DFT results

SSe8(130) surface [C2] / r2SCAN+rVV10 / surface energy: 0.18 J/m²
BaFe3NiP12 [R-3] / r2SCAN meta-GGA / bulk modulus: 149 GPa
B2BeS4 [P42/m] / r2SCAN meta-GGA / energy of formation: -0.56 eV per atom
TlPaO3 [Pm-3m] / HSE06, of the electrons alone, at long wavelengths / birefringence: 0.000 / refractive index: 2.268
AgBaCrO6Te [F-43m] / HSE06 hybrid DFT / highest vibration at Γ, without the longitudinal shift, in HSE06: 816 cm⁻¹
AsHfNb [Pnma] / r2SCAN meta-GGA / density: 10.70 g/cm³ / energy above competing phases: -97 meV/atom / cohesive energy: 6.11 eV/atom / states at Fermi level: 0.47 per eV per atom
SnTe3Tl2 [Immm] / r2SCAN+rVV10 / density: 7.89 g/cm³ / energy above competing phases: 61 meV/atom / cohesive energy: 2.84 eV/atom / states at Fermi level: 0.66 per eV per atom [measured: SnTe3Tl2 (orthorhombic, Pnma): density 7.53 g/cm³ (directly measured)]
PbHfS3 [Pnma], (100) surface / r2SCAN+rVV10 / surface energy: 0.73 J/m²
BaBe4O26PbSr6Ti7 [Cm], gap: HSE06, wavelength: 589, thickness: 500 / r2SCAN with independent particles and HSE06's gap / spread of the onset of absorption between polarisations: 0.03 eV / absorption coefficient at 589 nm: 0.00 per μm / limiting solar efficiency of a film 500 nm thick: 0.2 % / electronic permittivity by independent particles: 4.71 / Abbe number: 20.1
TiV4B6 [Cmmm] / r2SCAN meta-GGA / bulk modulus: 281 GPa
As3Ga2In [I-4m2] / r2SCAN+rVV10 / energy of formation: -0.39 eV per atom
Lu2Y2C3 [I213], temperature: 600, bands: hse06, carriers: holes, doping: 19 / AMSET without the carriers' screening of phonons (r2SCAN's bands fitted to HSE06's, with spin-orbit coupling) / Seebeck coefficient with 10¹⁹ holes per cm³ at 600 K by AMSET: 328 μV/K / peak power factor with holes at 600 K by AMSET: 21.2 μW/(cm K²) / peak power factor with holes at 600 K by AMSET along the best axis: 21.2 μW/(cm K²) / ratio of the best axis's peak power factor with holes at 600 K by AMSET to the worst axis's at that doping: 1.0 / peak figure of merit with holes at 600 K for an assumed lattice: 0.72
PoO2 [Pbca] / Meep, on r2SCAN with the gap of HSE06 / efficiency of a flat lens's zone at 532 nm: 62 %
NiPtS2 [P42/m] / Boltzmann equation in r2SCAN / share of the lattice thermal conductivity that is tunnelling between modes at 300 K by the Boltzmann equation in r2SCAN: 0.53 % / ratio of the best direction's lattice thermal conductivity to the worst's at 300 K by the Boltzmann equation in r2SCAN: 1.26 / lattice thermal conductivity in its worst direction at 300 K by the Boltzmann equation in r2SCAN: 21.55 W/(m K) / mean width of the phonons, as a share of their frequency, at 300 K by the Boltzmann equation in r2SCAN: 0.34 % / mean lattice thermal conductivity in r2SCAN at 300 K: 23.4 W/(m K)
Mg2GeO4 [Fd-3m], temperature: 300 / HSE06 hybrid DFT / lattice thermal conductivity along c at 300 K by the Boltzmann equation in HSE06: 31.35 W/(m K)
Fe3Pd [P4/mmm] / phonons alone in PBEsol, with the spins held in order, at 300 K / phonon-limited resistivity at 300 K: 4.11 μΩ cm / phonon-limited mean free path of electrons at 300 K: 47.9 nm